DFT results

Co1 Cu1 F6 (No. 148) was studied in r²SCAN, where its volumetric mass density equals 4.64 g/cc, its energy above the lowest-energy combination of other phases equals -16 meV atom⁻¹ and its cohesive energy (E_coh) equals 3.65 eV per atom.

Within PBE, Ag1 Cs5 Sn4 (No. 119) is found to have a net magnetization of 0.00 μB/atom.